gallium-doped wurtzite Al0.75Sc0.25N (16.7% of cation sites), (0001) film at 0% biaxial strain, one quasi-random Al28Sc12Ga8N48 cell / r2SCAN (remark: not checked against measurements) / unit-cell parameter a: 3.231 Å / unit-cell parameter c: 5.064 Å
F on O's site in amorphous In-Ga-Zn oxide (In:Ga:Zn = 1:3:6), at an O site originally bonded to Ga at 1.93 Å, Zn at 1.96 Å, Zn at 1.99 Å, Zn at 2.05 Å / HSE06 (remark: a learned potential made the glass; not checked against measurements; one site in one model) / (-1/+1) defect level below the bottom of the conduction band: -0.83 eV
a-InGaZnO (In:Ga:Zn = 1:1:2), O atom (neighbours Zn at 2.03 Å (which has 3 O), In at 2.11 Å (4 O), In at 2.19 Å (6 O), In at 2.25 Å (6 O); 2.56 Å from the defect) at interstitial H (charge -1; as H on metal; nearest metals Zn at 1.7 Å, In at 2.0 Å, Zn at 2.5 Å, Ga at 3.1 Å and Zn at 3.1 Å) / LAK ΔSCF on r2SCAN geometries (remark: not checked against measurements; a learned potential made the glass; usually not the lowest form at this charge; without the cell's charged background, about 0.2 eV higher per unit of positive charge) / O 1s core-level binding energy shift relative to the O average in the defect-free film: -0.34 eV
a-InGaZnO4 at a low density of 5.24 g/cm³, O atom (bonded to 1 In and 2 Ga; 2.89 Å from the defect) at an O vacancy (charge +2; the missing O was bonded to 1 In, 1 Ga and 1 Zn; nearest metals In at 2.2 Å, Zn at 2.7 Å, Ga at 2.8 Å, Zn at 3.0 Å and Zn at 3.2 Å) / r2SCAN (remark: such values missed their lab check; a learned potential made the glass) / nuclear quadrupole coupling constant C_Q of ¹⁷O: 5.12 MHz / quadrupole asymmetry parameter η: 0.70
α-cristobalite SiO2(101) with 4.9 single silanols per nm², C atom (in C7H15N2, which has no bond to the surface; bonded to H and 2 C) of reacted N,N'-dimethyl-2,4-pentanediimine (enamine) (turned into C7H15N2 (with H from the slab, with no bond to the surface)), coverage 0.61 per nm² / r2SCAN ΔSCF on r2SCAN+rVV10 geometries (remark: its lab check passed, but had no case like this; other products may be lower) / binding energy Eb of the carbon 1s level with respect to the vacuum level of the surface without adsorbates (calibrated to one measured line): 290.12 eV
a-InGaZnO (In:Ga:Zn = 10:1:1), In atom (bonded to 5 O; to 6 O without the defect; 3.15 Å from the defect) at interstitial H (charge -1; as H on metal; nearest metals In at 1.8 Å, In at 2.1 Å, In at 2.9 Å, In at 2.9 Å and In at 3.2 Å) / LAK on r2SCAN geometries (remark: such values missed their lab check, which had only other elements; a learned potential made the glass; usually not the lowest form at this charge) / C_Q(¹¹⁵In): 107 MHz
NiCp2 adsorbed on bare TiN(100), coverage 0.86 per nm², intact / r2SCAN+rVV10 (remark: this method missed its lab check; at best metastable, as a reacted form is lower in r2SCAN+rVV10) / binding energy to the surface (negative if bound): -0.91 eV
diamond cubic Si (Fd-3m), point defect Y_{i}, charge 0, spin 3/2, about Td symmetry, nucleus: Si with 4 Si at 2.35 Å, 9.73 Å from the atom with the most spin, mean of 12 alike / PBEsol on HSE06 geometries (remark: the ground state is unsure; probably depends on the cell's size; the isotropic part lacks core polarization) / ²⁹Si isotropic hf coupling (Axx + Ayy + Azz)/3: -4.17 MHz / ²⁹Si anisotropic HFCC A_aniso (A∥ = A_iso + 2A_aniso): -0.04 MHz
orthorhombic La11Ni4In9 (Cmmm), r2SCAN structure, axes c < a < b / HSE06 + Boltzmann transport with a constant mean free path (remark: the same calculation in r2SCAN missed its lab check; the mean Hall coefficient's sign depends on the scattering that is assumed; may not be converged; so anisotropic that a polycrystal's value can lie far from the mean) / low-field ordinary Hall constant at 295 K for a field applied along the a direction (positive if hole-like): -0.735 ×10⁻¹⁰ m³/C / low-field ordinary Hall constant at 295 K for a field applied along the b direction (positive if hole-like): -2.67 ×10⁻¹⁰ m³/C / ordinary Hall coefficient R0 in the low-field limit (T = 295 K, H ∥ c, negative for electrons): 21.2 ×10⁻¹⁰ m³/C / orientation-averaged normal Hall coefficient at 295 K (low field, negative for n-type conduction): 5.94 ×10⁻¹⁰ m³/C
1T-PdTe2, r2SCAN structure / HSE06 + Boltzmann transport with a constant mean free path (remark: not checked against measurements; without dispersion, so weakly bound layers or chains may lie too far apart) / orbital magnetoresistance with the field perpendicular to the current (three-axis average, field × mean free path = 100 T nm): 2.2 % / orbital magnetoresistance with the field perpendicular to the current (three-axis average, field × mean free path = 1000 T nm): 62 % / orbital contribution to the longitudinal magnetoresistance at Bλ = 100 T nm, averaged over x, y and z: 1.6 % / orbital contribution to the longitudinal magnetoresistance at Bλ = 1000 T nm, averaged over x, y and z: 47 %
gas-phase reaction HfI4 + H2O → HfI3(OH) + HI / r2SCAN-D4//PBE0-D3(BJ) (remark: not checked against measurements) / ΔrH(298 K): -5.9 kJ mol⁻¹
aqueous cleavage of the Si-O bond of Si(OSiH3)2(CH3)-OSiH3 (a cluster model of a low-k organosilicate) by water (helped by H2PO4⁻), 3 further explicit waters, etchant at 1 mol/L, associative path / PBE0-D3(BJ)/SMD//B3LYP-D4 (remark: this method missed its lab check) / effective activation Gibbs energy at 25 °C (maximum rise above the lowest preceding minimum, reactants included): 84.5 kJ mol⁻¹ / common logarithm of the transition-state theory (TST) rate per bond per second in 1 molar etchant at 25 °C: -2.0
SiCl3OCH(CH3)2* dissociation to CH3CH(CH3)O* + SiCl3* on Si-terminated TiSi2 (C54) (111) / RPBE//rev-vdW-DF2 (remark: not checked against measurements) / reaction energy with each species adsorbed separately: 0.11 eV
W in the core of a Σ7 (0001) twist GB in hexagonal close-packed Ru, 0.75 solute atoms per nm² / RPBE (remark: the same calculation in r2SCAN missed its lab check) / energy change on moving the solute from its most stable bulk Ru site to the most stable segregation site (negative if bound): -0.15 eV
Ni/Si-terminated NiSi(111) with one Ni atom 4.0 Å below the surface replaced by Nb, axes b < a < c / r2SCAN+rVV10 on rescaled rev-vdW-DF2 geometries (remark: the same calculation in rev-vdW-DF2 missed its lab check on pure metals) / Nb-for-Ni substitutional energy E_subst (reference states: pure solid Nb, pure ferromagnetic solid Ni): 1.79 eV
SiMe3(NEt2) adsorbed on Mo(110), with half a layer of O in threefold hollows (2×1), coverage 0.89 per nm², intact / r2SCAN+rVV10 / shortest interfacial H-Mo bond, adsorbate H to substrate Mo: 2.33 Å / largest Δr(C–H) upon adsorption: 0.052 Å / largest Δr(C–N) upon adsorption: -0.028 Å / largest Δr(Si–N) upon adsorption: 0.022 Å